First-principles data

orthorhombic ZnCaSrP₂ [Cmc2₁] was studied in PET-OMat-S+D3(BJ) (machine-learned potential), where its lowest ω_opt(Γ) (< 0 if imaginary) equals 86.96 cm-1.